Simulation summary

compound	space group	case	functional	result
SnGe2Si5	R3m	In substituting for Sn, 1 in 4	PBE	lattice constant a 4.003 Å; lattice constant c 39.75 Å; mean distance from the doped site to its 4 nearest neighbours 2.551 Å; change in volume per atom -0.264 %
TiRhCl6	C2	-	PBE+D3(BJ)	lattice constant a 5.971 Å; lattice constant b 10.12 Å; lattice constant c 6.109 Å; density 3.429 g/cm³; mean distance to the nearest neighbour 2.336 Å; β of the conventional cell 107.5 °